Calculations on ordered NiHg0.5Cd0.5 (Fdd2) with r²SCAN yield a ρ_calc of 11.57 g/cm^3, a decomposition energy (negative if stable) of 82 meV/atom, an E_coh of 2.64 eV per atom and a Fermi-level density of states of 0.49 per eV per atom. Calculations on CaIr4B4 (P42/n) (gap: HSE06) with PBEsol, with independent particles yield a layer thickness d (OD = 3, λ = 193 nm) of 57 nm, a 193 nm refractive index (RI) of the film of 1.86 and a k_film(193 nm) of 1.87. Calculations on GaSi2AsTe6 (R3) (temperature: 600, bands: hse06, carriers: holes, doping: 19) with phonons at Γ and the response to a field (r2SCAN+rVV10) yield a total (electronic + ionic) dielectric constant passed to AMSET of 31.3 and an effective polar phonon frequency in energy units of 17 meV. Calculations on alphaII-vanadyl phosphate with r2SCAN+U yield a net magnetic moment μ of 0.00 μB per atom. Calculations on Sc2SbTe (R-3m) with G0W0 from r2SCAN yield a τe at 2 eV (G₀W₀) of 1.7 fs, a hot-electron inelastic mean free path at 2 eV calculated with G0W0 of 0.5 nm, a hot-electron inelastic mean free path at 5 eV calculated with G0W0 of 0.8 nm, an inelastic lifetime τ of 2 eV holes in the G0W0 approximation of 11.6 fs and a hole IMFP at 2 eV (G0W0) of 4.9 nm. With r²SCAN, we obtain for Y2TcRuBeB3 (Pc) a net magnetic moment μ of 0.00 μB per atom. Calculations on a (211)-oriented surface of Cs2SnH6 (Fm-3m) with r²SCAN yield an E_surf of 0.11 J/m2. Calculations on Bi2SiTe4 (R-3m) with HSE06+D3 yield an enthalpy of formation of -0.11 eV per atom. Calculations on NdCrOSeS (C2/m) with r²SCAN yield a cell volume per atom of 17.7 Å^3/atom. With r²SCAN, we obtain for KHf2Zr6As4Te8 (P-3m1) a ρ_calc of 5.83 g/cm^3, a decomposition energy (negative if stable) of 3 meV/atom, an E_coh of 4.88 eV per atom and a Fermi-level density of states of 0.36 per eV per atom. Calculations on potassium auride (Fm-3m) with r2SCAN+rVV10, without spin-orbit coupling, over all directions yield an electron effective mass of 0.32 m0. With r2SCAN+U, we obtain for SrNiCo2O6 (Cmcm) a ρ_calc of 5.06 g/cm^3 and a decomposition energy (negative if stable) of -26 meV/atom. Calculations on a (100)-oriented surface of arsenopyrite-type FeAsSe (NM calculation) with r²SCAN yield a work function φ of 4.99 eV. With r²SCAN, we obtain for a (01-12)-oriented surface of Li5BaYCdBi2Sb2 (P3m1) an E_surf of 0.48 J/m2. With HSE06, we obtain for GeSi2H4 (P21/c) a computed band-gap energy of 2.55 eV. Calculations on NbMoO4 (P-421m) with r2SCAN+U yield a bulk modulus B0 of 218 GPa. With r²SCAN, we obtain for cadmium peroxide (Pnnm) a net magnetic moment μ of 0.00 μB per atom. Calculations on cubic Laves phase YRh2 with r²SCAN yield a computed band-gap energy of 0.00 eV. With r2SCAN+rVV10, we obtain for Li3Ta2NbIr3Ga3 (P3m1) a net magnetic moment μ of 0.00 μB per atom. Calculations on chalcopyrite copper gallium sulfide with HSEsol yield an enthalpy of formation of -0.76 eV per atom. Calculations on BeS2 (Pa-3) with TASK yield a computed band-gap energy of 2.10 eV. Calculations on BePt2S3 (I-4m2) with r²SCAN yield a net magnetic moment μ of 0.00 μB per atom. With HSE06 with independent particles, at long wavelengths, we obtain for Pb4La2O7 (P-1) (wavelength: 589) a HSE06 independent-particle refractive index in the long-wavelength limit of 2.08 and a long-wavelength birefringence in the independent-particle approximation with HSE06 bands of 0.064. With HSE06, we obtain for C22H3 (P-1) a computed minimum direct band gap of 0.33 eV. Calculations on chromium dioxide (Pbcn) with r2SCAN+U yield a maximum local moment m_max of 1.97 μB, a saturation magnetization of 0.83 T, an absolute DOS spin polarization at EF of 100 % and an energy advantage of parallel spin alignment over the best alternative arrangement of 73 meV per magnetic atom. In the lab, CrO2 (P42/mnm) shows a saturation magnetisation of 0.647 T (298 K). With r2SCAN+rVV10, we obtain for ZnGe2Se (R3m) a net magnetic moment μ of 0.00 μB per atom. Calculations on CuBe3AlO5 (P63mc) with Boltzmann equation in r2SCAN yield a relative coherence contribution to the lattice thermal conductivity at 300 K (BTE, r2SCAN) of 0.24 %, a κL,max/κL,min at 300 K (r2SCAN, BTE) of 2.22, a lattice contribution to the thermal conductivity along the least conducting axis at 300 K, calculated by solving the BTE with the r²SCAN functional of 49.29 W/m·K, a r2SCAN BTE mode-averaged phonon linewidth normalized by frequency at 300 K of 0.41 % and a r2SCAN BTE lattice thermal conductivity at 300 K, averaged over x, y and z of 89.45 W/m·K. Calculations on the (100) surface of CsBiUO6 (Imma) with r²SCAN yield an E_surf of 0.51 J/m2. With r2SCAN, for one domain at 0 K, we obtain for ScAl2N3 (Pmn21) an abs(d33) of 18.7 pC/N. Calculations on Si3B4O12 (C2) with r2SCAN+rVV10 yield a cell volume per atom of 11.4 Å^3/atom. With GGA-PBEsol, we obtain for the (331) surface of RuRhAl2 (Fm-3m) a work function φ of 4.73 eV. With Boltzmann equation in r2SCAN, we obtain for ZnGaON (Pmc21) a relative coherence contribution to the lattice thermal conductivity at 300 K (BTE, r2SCAN) of 0.34 %, a ratio of the largest to the smallest principal lattice thermal conductivity at 300 K calculated with r2SCAN of 1.3, a κ_lat along the lowest-conductivity axis (T = 300 K, r²SCAN) of 32.28 W/m·K, a mean phonon Γ/ω (r2SCAN, 300 K) of 0.9 % and a r2SCAN BTE lattice thermal conductivity at 300 K, averaged over x, y and z of 38.24 W/m·K.